## a free-standing (101) film of 8 cation layers cut from polar orthorhombic (Pca21) Hf0.5Zr0.5O2, polar axis c, Hf and Zr in alternate planes, with 2 × (OH⁻ added on the positive face and H⁺ added on the negative face) per 37 Å² cell
one-shot HSE06 on r2SCAN+rVV10 orbitals and geometries results
remark: not checked against measurements; it may have no barrier to the lower form; sensitive to the arrangement of H; only metastable
ionization energy shift with respect to the bare film (referenced to the bulk band edge, average of both faces): -1.08 eV

## freestanding ($\bar{1}$11)-oriented monoclinic ZrO$_2$ (P21/c) thin film with a thickness of 5 cation layers, with 3 HCl taken up on each face per 44 Å² cell
one-shot HSE06 on r2SCAN+rVV10 orbitals and geometries results
remark: not checked against measurements; sensitive to the arrangement of H
ionization energy shift with respect to the bare film (referenced to the bulk band edge, average of both faces): 1.61 eV

## vacuum-separated HfO$_2$ (211) slab containing 5 cation planes and constructed from the antipolar orthorhombic structure (space group Pbca), indexed on a 10.0 × 5.2 × 5.0 Å cell, with 4 H2O taken up on each face per 89 Å² cell
one-shot HSE06 on r2SCAN+rVV10 orbitals and geometries results
remark: not checked against measurements; sensitive to the arrangement of H
ionization energy shift with respect to the bare film (referenced to the bulk band edge, average of both faces): -0.94 eV